With HSE06-D3(BJ)//r2SCAN+rVV10 with a ωB97M-V cluster correction, we obtain for the etch step (*O)2SiCl2 + Cl2(g) → (*O)SiCl3 + *OCl (Cl2 breaking the Si-O back bond; once the site has reacted with 1 HCl) on OH-terminated SiO2(101) (α-cristobalite, single silanols, 4.9 OH nm⁻²) (1.63 nm² cell) (remark: r2SCAN+rVV10 missed its lab check on barriers; a lower path may exist) an activation energy from the adsorbed state of 3.42 eV, a ΔETS vs. isolated reactants of 3.08 eV, a reverse activation energy of 1.79 eV and an Ea,overall (largest value of later-state energy minus earlier-state energy) of 3.42 eV. With r2SCAN molecular dynamics, we obtain for the recoil ejection of Hf(OH) from the surface of amorphous HfO2, OH-terminated at 6.7 per nm² (kick along the outward normal to the group Hf(OH) as a whole, which has 6 Hf-O bonds to the surface and whose Hf lies 2.22 Å below the highest atom, 1.19 nm² cell at 0 K, one trajectory after a recoil of 14.71 eV, the departing fragment being the kicked atoms with any ligands that hung on them, less any that have broken away) (remark: may be off, as the trajectory didn't conserve energy well; a learned potential made the glass) a retarding force on the leaving fragment at 14.8 fs of 5.57 eV/Å, a retarding force on the leaving fragment at 28.3 fs of 5.10 eV/Å, a retarding force on the leaving fragment at 46.3 fs of 4.29 eV/Å, a retarding force on the leaving fragment at 64.3 fs of -0.54 eV/Å, a retarding force on the leaving fragment at 85.3 fs of 6.62 eV/Å and a retarding force on the leaving fragment at 112.3 fs of 2.06 eV/Å.